Crystal, Case, Functional, Remark, Site-to-site jump distance across the barrier [Å], Δr_max of the glass atoms (initial to final state of the jump) [Å], Single-jump Ea from the less stable side (coarser settings) [eV], "Diffusion barrier of that individual hop from its more stable site, with coarser settings [eV]"
"SiO2 (amorphous, densified)", "one CO2 molecule, at one cell's bottleneck, in a ring of 9 Si and 9 O atoms, centred 1.95 Å from the nearest atom of the undisturbed glass, closest contact C to O 2.35 Å", r2SCAN+rVV10, the glass is a bond-switching model, 4.3, 0.7, 0.57, 1.62